{"compound": "a-InGaZnO (In:Ga:Zn = 1:4:1)", "system": "Ga atom (bonded to 4 O at 1.82 to 1.85 Å), defect-free, quenched sample 6", "method": "LAK on r2SCAN geometries", "remark": "such values missed their lab check; a learned potential made the glass; the sign means little, as η is near 1", "⁷¹Ga quadrupole coupling constant (C_Q) [MHz]": -8.9}
{"compound": "a-InGaZnO (In:Ga:Zn = 2:3:1)", "system": "Ga atom (bonded to 4 O at 1.81 to 1.92 Å), defect-free, quenched sample 7", "method": "LAK on r2SCAN geometries", "remark": "such values missed their lab check; a learned potential made the glass", "⁷¹Ga quadrupole coupling constant (C_Q) [MHz]": 15.7}